First-principles data

1. the gas-phase protolysis SiH(CH3)3 + CH3C(O)OH → Si(CH3)3(OC(CH3)(O)) + H2: transition-state theory with Eckart tunneling on r2SCAN-D4//ωB97X-D3(BJ) (remark: the same calculation in ωB97M-V missed its lab check on rates) decadic logarithm of the reaction rate constant in cm³ per molecule per second at 100 °C in the high-pressure limit -27.2, decadic logarithm of the reaction rate constant in cm³ per molecule per second at 200 °C in the high-pressure limit -24.6, decadic logarithm of the reaction rate constant in cm³ per molecule per second at 300 °C in the high-pressure limit -22.8, decadic logarithm of the reaction rate constant in cm³ per molecule per second at 400 °C in the high-pressure limit -21.6
2. abstraction Si(CH3)4(g) + CF3(g) → Si(CH2)(CH3)3(g) + CHF3(g): transition-state theory with Eckart tunneling on r2SCAN-D4//ωB97X-D3(BJ) decadic logarithm of the reaction rate constant in cm³ per molecule per second at 100 °C in the high-pressure limit -15.3, decadic logarithm of the reaction rate constant in cm³ per molecule per second at 200 °C in the high-pressure limit -15.0, decadic logarithm of the reaction rate constant in cm³ per molecule per second at 300 °C in the high-pressure limit -14.7, decadic logarithm of the reaction rate constant in cm³ per molecule per second at 400 °C in the high-pressure limit -14.4
3. the gas-phase silylation ReCl5 + Si2H6 → Re(SiH3)Cl4 + SiH3Cl: transition-state theory with Eckart tunneling on r2SCAN-D4//ωB97X-D3(BJ) (ωB97X-V for some structures) (remark: not checked against measurements; a lower saddle may exist; part of the path wasn't followed, so the barrier may be higher; strong spin-orbit coupling is left out) decadic logarithm of the reaction rate constant in cm³ per molecule per second at 100 °C in the high-pressure limit -25.1, decadic logarithm of the reaction rate constant in cm³ per molecule per second at 200 °C in the high-pressure limit -23.0, decadic logarithm of the reaction rate constant in cm³ per molecule per second at 300 °C in the high-pressure limit -21.5, decadic logarithm of the reaction rate constant in cm³ per molecule per second at 400 °C in the high-pressure limit -20.5
4. gas-phase reaction Ta(NH2)2I3 + NH3 → Ta(NH2)3I2 + HI: transition-state theory with Eckart tunneling on PBE0-D3(BJ)//ωB97X-D3(BJ) (remark: the same calculation in ωB97M-V missed its lab check on rates) decadic logarithm of the reaction rate constant in cm³ per molecule per second at 100 °C in the high-pressure limit -16.4, decadic logarithm of the reaction rate constant in cm³ per molecule per second at 200 °C in the high-pressure limit -15.6, decadic logarithm of the reaction rate constant in cm³ per molecule per second at 300 °C in the high-pressure limit -15.2, decadic logarithm of the reaction rate constant in cm³ per molecule per second at 400 °C in the high-pressure limit -14.9
5. the gas-phase ligand exchange Co(tmeda)Cl2 + SiH2Cl2 → CoH(tmeda)Cl + SiHCl3, tmeda: tetramethylethylenediamine: transition-state theory with Eckart tunneling on ωB97M-V//ωB97X-D3(BJ) (remark: not checked against measurements) decadic logarithm of the reaction rate constant in cm³ per molecule per second at 100 °C in the high-pressure limit -26.1, decadic logarithm of the reaction rate constant in cm³ per molecule per second at 200 °C in the high-pressure limit -24.0, decadic logarithm of the reaction rate constant in cm³ per molecule per second at 300 °C in the high-pressure limit -22.7, decadic logarithm of the reaction rate constant in cm³ per molecule per second at 400 °C in the high-pressure limit -21.7
6. gas-phase ligand exchange Ti(CH3)2Cp2 + AlCl3 → Ti(CH3)2CpCl + AlCpCl2: transition-state theory with Eckart tunneling on PW6B95-D3(BJ)//ωB97X-D3(BJ) (remark: not checked against measurements; a lower saddle may exist) decadic logarithm of the reaction rate constant in cm³ per molecule per second at 100 °C in the high-pressure limit -18.9, decadic logarithm of the reaction rate constant in cm³ per molecule per second at 200 °C in the high-pressure limit -18.0, decadic logarithm of the reaction rate constant in cm³ per molecule per second at 300 °C in the high-pressure limit -17.5, decadic logarithm of the reaction rate constant in cm³ per molecule per second at 400 °C in the high-pressure limit -17.1
7. the gas-phase protolysis Ir(acac)3 + CH3OH → Ir(CH3O)(acac)2 + Hacac, Hacac: acetylacetone (enol), acac: acetylacetonate: transition-state theory with Eckart tunneling on ωB97M-V//ωB97X-D3(BJ) (remark: this method missed its lab check on rates; in ωB97M-V at 300 °C it's limited by the products' separation, so only an upper bound) decadic logarithm of the reaction rate constant in cm³ per molecule per second at 100 °C in the high-pressure limit -31.2, decadic logarithm of the reaction rate constant in cm³ per molecule per second at 200 °C in the high-pressure limit -26.0, decadic logarithm of the reaction rate constant in cm³ per molecule per second at 300 °C in the high-pressure limit -22.6, decadic logarithm of the reaction rate constant in cm³ per molecule per second at 400 °C in the high-pressure limit -20.7
8. the gas-phase ligand exchange SiH(CH3)2(N(CH3)2) + Al(CH3)3 → Si(CH3)3(N(CH3)2) + AlH(CH3)2: transition-state theory with Eckart tunneling on PBE0-D3(BJ)//ωB97X-D3(BJ) (remark: not checked against measurements) decadic logarithm of the reaction rate constant in cm³ per molecule per second at 100 °C in the high-pressure limit -26.4, decadic logarithm of the reaction rate constant in cm³ per molecule per second at 200 °C in the high-pressure limit -24.4, decadic logarithm of the reaction rate constant in cm³ per molecule per second at 300 °C in the high-pressure limit -23.1, decadic logarithm of the reaction rate constant in cm³ per molecule per second at 400 °C in the high-pressure limit -22.2
9. gas-phase oxidative addition Ru(CH3)Cp(CO) + CH3CH2I → Ru(C2H5)(CH3)CpI(CO): transition-state theory with Eckart tunneling on ωB97M-V//ωB97X-D3(BJ) (remark: this method missed its lab check on rates; may be far slower at low pressure; backside and radical paths weren't searched) decadic logarithm of the reaction rate constant in cm³ per molecule per second at 100 °C in the high-pressure limit -23.0, decadic logarithm of the reaction rate constant in cm³ per molecule per second at 200 °C in the high-pressure limit -21.6, decadic logarithm of the reaction rate constant in cm³ per molecule per second at 300 °C in the high-pressure limit -20.6, decadic logarithm of the reaction rate constant in cm³ per molecule per second at 400 °C in the high-pressure limit -19.8
10. gas-phase oxidative addition Mo(EtCp)2 + NH3 → MoH(EtCp)2(NH2): transition-state theory with Eckart tunneling on ωB97M-V//ωB97X-D3(BJ) (remark: this method missed its lab check on rates; needs a change of spin, so may be far slower; another path, which needs no crossing of spins, may set the rate; may be far slower at low pressure) log₁₀ k_∞ at 100 °C (singlet PES, k_∞ in cm³ molec⁻¹ s⁻¹) -25.6, log₁₀ k_∞ at 200 °C (singlet PES, k_∞ in cm³ molec⁻¹ s⁻¹) -23.4, log₁₀ k_∞ at 300 °C (singlet PES, k_∞ in cm³ molec⁻¹ s⁻¹) -21.9, log₁₀ k_∞ at 400 °C (singlet PES, k_∞ in cm³ molec⁻¹ s⁻¹) -20.7
11. the gas-phase protolysis Rh(cod)Cp + HBr → Rh(cod)Br + CpH, cod: 1,5-cyclooctadiene: transition-state theory with Eckart tunneling on PW6B95-D3(BJ)//ωB97X-D3(BJ) (remark: the same calculation in ωB97M-V missed its lab check on rates) decadic logarithm of the reaction rate constant in cm³ per molecule per second at 100 °C in the high-pressure limit -21.7, decadic logarithm of the reaction rate constant in cm³ per molecule per second at 200 °C in the high-pressure limit -20.0, decadic logarithm of the reaction rate constant in cm³ per molecule per second at 300 °C in the high-pressure limit -18.9, decadic logarithm of the reaction rate constant in cm³ per molecule per second at 400 °C in the high-pressure limit -18.2
12. Sn(C2H5)(CH3)3 + Zn(C2H5)2 → Sn(C2H5)2(CH3)2 + Zn(C2H5)(CH3) (gas-phase ligand exchange): transition-state theory with Eckart tunneling on r2SCAN-D4//ωB97X-D3(BJ) (remark: not checked against measurements) decadic logarithm of the reaction rate constant in cm³ per molecule per second at 100 °C in the high-pressure limit -33.0, decadic logarithm of the reaction rate constant in cm³ per molecule per second at 200 °C in the high-pressure limit -29.5, decadic logarithm of the reaction rate constant in cm³ per molecule per second at 300 °C in the high-pressure limit -27.1, decadic logarithm of the reaction rate constant in cm³ per molecule per second at 400 °C in the high-pressure limit -25.5
13. the gas-phase protolysis AlH(CH3CH(CH3)O)(CH3) + H2 → AlH2(CH3CH(CH3)O) + CH4: transition-state theory with Eckart tunneling on r2SCAN-D4//ωB97X-D3(BJ) (remark: the same calculation in ωB97M-V missed its lab check on rates) decadic logarithm of the reaction rate constant in cm³ per molecule per second at 100 °C in the high-pressure limit -27.2, decadic logarithm of the reaction rate constant in cm³ per molecule per second at 200 °C in the high-pressure limit -24.0, decadic logarithm of the reaction rate constant in cm³ per molecule per second at 300 °C in the high-pressure limit -21.9, decadic logarithm of the reaction rate constant in cm³ per molecule per second at 400 °C in the high-pressure limit -20.4
14. gas-phase protolysis MoCp2Cl2 + HI → MoCpCl2I + CpH: transition-state theory with Eckart tunneling on PW6B95-D3(BJ)//ωB97X-D3(BJ) (remark: the same calculation in ωB97M-V missed its lab check on rates; needs a change of spin, so may be far slower) base-10 logarithm of the bimolecular rate constant in cm³ molecule⁻¹ s⁻¹ for the triplet path at 100 °C in the high-pressure limit -32.5, base-10 logarithm of the bimolecular rate constant in cm³ molecule⁻¹ s⁻¹ for the triplet path at 200 °C in the high-pressure limit -28.4, base-10 logarithm of the bimolecular rate constant in cm³ molecule⁻¹ s⁻¹ for the triplet path at 300 °C in the high-pressure limit -25.8, base-10 logarithm of the bimolecular rate constant in cm³ molecule⁻¹ s⁻¹ for the triplet path at 400 °C in the high-pressure limit -23.9
15. ZrCl4 + GeH4 → ZrHCl3 + GeH3Cl (gas-phase ligand exchange): transition-state theory with Eckart tunneling on CCSD(T)//ωB97X-D3(BJ) (remark: not checked against measurements; its basis overbinds saddles with such heavy atoms, so the barrier is probably too low) decadic logarithm of the reaction rate constant in cm³ per molecule per second at 100 °C in the high-pressure limit -33.5, decadic logarithm of the reaction rate constant in cm³ per molecule per second at 200 °C in the high-pressure limit -29.1, decadic logarithm of the reaction rate constant in cm³ per molecule per second at 300 °C in the high-pressure limit -26.3, decadic logarithm of the reaction rate constant in cm³ per molecule per second at 400 °C in the high-pressure limit -24.2
16. oxidative addition of NH3 to Ir(hfac)(CO)2 in the gas phase, giving IrH(hfac)(NH2)(CO)2, hfac: hexafluoroacetylacetonate: transition-state theory with Eckart tunneling on PBE0-D3(BJ)//ωB97X-D3(BJ) (remark: the same calculation in ωB97M-V missed its lab check on rates; may be far slower at low pressure) decadic logarithm of the reaction rate constant in cm³ per molecule per second at 100 °C in the high-pressure limit -31.8, decadic logarithm of the reaction rate constant in cm³ per molecule per second at 200 °C in the high-pressure limit -27.9, decadic logarithm of the reaction rate constant in cm³ per molecule per second at 300 °C in the high-pressure limit -25.2, decadic logarithm of the reaction rate constant in cm³ per molecule per second at 400 °C in the high-pressure limit -23.4
17. insertion reaction SiBr4 + SiHCl → SiHBrClSiBr3 in the gas phase: transition-state theory with Eckart tunneling on PBE0-D3(BJ)//ωB97X-D3(BJ) (remark: the same calculation in ωB97M-V missed its lab check on rates; may be far slower at low pressure) decadic logarithm of the reaction rate constant in cm³ per molecule per second at 100 °C in the high-pressure limit -12.4, decadic logarithm of the reaction rate constant in cm³ per molecule per second at 200 °C in the high-pressure limit -12.8, decadic logarithm of the reaction rate constant in cm³ per molecule per second at 300 °C in the high-pressure limit -13.0, decadic logarithm of the reaction rate constant in cm³ per molecule per second at 400 °C in the high-pressure limit -13.2
18. the gas-phase silylation Ru(CH2CHCH2)2(cod) + SiH4 → Ru(CH2CHCH2)(SiH3)(cod) + CH3CHCH2, cod: 1,5-cyclooctadiene: transition-state theory with Eckart tunneling on PBE0-D3(BJ)//ωB97X-D3(BJ) (remark: not checked against measurements; part of the path wasn't followed, so the barrier may be higher) decadic logarithm of the reaction rate constant in cm³ per molecule per second at 100 °C in the high-pressure limit -21.9, decadic logarithm of the reaction rate constant in cm³ per molecule per second at 200 °C in the high-pressure limit -20.0, decadic logarithm of the reaction rate constant in cm³ per molecule per second at 300 °C in the high-pressure limit -18.7, decadic logarithm of the reaction rate constant in cm³ per molecule per second at 400 °C in the high-pressure limit -17.8
19. gas-phase reaction InF3 + PH3 → In(PH2)F2 + HF: transition-state theory with Eckart tunneling on PW6B95-D3(BJ)//ωB97X-D3(BJ) (remark: the same calculation in ωB97M-V missed its lab check on rates) decadic logarithm of the reaction rate constant in cm³ per molecule per second at 100 °C in the high-pressure limit -14.5, decadic logarithm of the reaction rate constant in cm³ per molecule per second at 200 °C in the high-pressure limit -14.2, decadic logarithm of the reaction rate constant in cm³ per molecule per second at 300 °C in the high-pressure limit -14.0, decadic logarithm of the reaction rate constant in cm³ per molecule per second at 400 °C in the high-pressure limit -13.8
20. bimolecular gas-phase addition step H2S + WO2Cl2 → WO(OH)(SH)Cl2: transition-state theory with Eckart tunneling on CCSD(T)//ωB97X-D3(BJ) (remark: not checked against measurements; may be far slower at low pressure; its basis overbinds saddles with such heavy atoms, so the barrier is probably too low) decadic logarithm of the reaction rate constant in cm³ per molecule per second at 100 °C in the high-pressure limit -23.7, decadic logarithm of the reaction rate constant in cm³ per molecule per second at 200 °C in the high-pressure limit -21.7, decadic logarithm of the reaction rate constant in cm³ per molecule per second at 300 °C in the high-pressure limit -20.3, decadic logarithm of the reaction rate constant in cm³ per molecule per second at 400 °C in the high-pressure limit -19.3
21. gas-phase ligand exchange MoO2(acac)2 + BH3 → MoH(O)2(acac) + BH2OC(CH3)(CHC(CH3)(O)), acac: acetylacetonate: transition-state theory with Eckart tunneling on ωB97M-V//ωB97X-D3(BJ) (ωB97X-V for some structures) (remark: not checked against measurements; overstated, as the saddle lies below the reactants) decadic logarithm of the reaction rate constant in cm³ per molecule per second at 100 °C in the high-pressure limit -12.5, decadic logarithm of the reaction rate constant in cm³ per molecule per second at 200 °C in the high-pressure limit -12.9, decadic logarithm of the reaction rate constant in cm³ per molecule per second at 300 °C in the high-pressure limit -13.1, decadic logarithm of the reaction rate constant in cm³ per molecule per second at 400 °C in the high-pressure limit -13.2
22. gas-phase reaction SiCl(CH3)3 + CH3CH2OH → SiCl(CH3)2(OCH2CH3) + CH4: transition-state theory with Eckart tunneling on ωB97M-V//ωB97X-D3(BJ) (remark: this method missed its lab check on rates) decadic logarithm of the reaction rate constant in cm³ per molecule per second at 100 °C in the high-pressure limit -36.4, decadic logarithm of the reaction rate constant in cm³ per molecule per second at 200 °C in the high-pressure limit -32.0, decadic logarithm of the reaction rate constant in cm³ per molecule per second at 300 °C in the high-pressure limit -29.0, decadic logarithm of the reaction rate constant in cm³ per molecule per second at 400 °C in the high-pressure limit -26.9
23. gas-phase insertion MoCp2Cl2 + SiF2 → Mo(SiClF2)Cp2Cl: transition-state theory with Eckart tunneling on ωB97M-V//ωB97X-D3(BJ) (remark: this method missed its lab check on rates; spin-contaminated; may be far slower at low pressure) decadic logarithm of the reaction rate constant in cm³ per molecule per second at 100 °C in the high-pressure limit -21.5, decadic logarithm of the reaction rate constant in cm³ per molecule per second at 200 °C in the high-pressure limit -20.3, decadic logarithm of the reaction rate constant in cm³ per molecule per second at 300 °C in the high-pressure limit -19.5, decadic logarithm of the reaction rate constant in cm³ per molecule per second at 400 °C in the high-pressure limit -18.9
24. the gas-phase oxidative addition Ir(CH2CHCH2)(CO)2 + CH3CH2I → Ir(CH2CHCH2)(C2H5)I(CO)2: transition-state theory with Eckart tunneling on r2SCAN-D4//ωB97X-D3(BJ) (remark: the same calculation in ωB97M-V missed its lab check on rates; may be far slower at low pressure; backside and radical paths weren't searched) decadic logarithm of the reaction rate constant in cm³ per molecule per second at 100 °C in the high-pressure limit -32.9, decadic logarithm of the reaction rate constant in cm³ per molecule per second at 200 °C in the high-pressure limit -29.2, decadic logarithm of the reaction rate constant in cm³ per molecule per second at 300 °C in the high-pressure limit -26.7, decadic logarithm of the reaction rate constant in cm³ per molecule per second at 400 °C in the high-pressure limit -25.0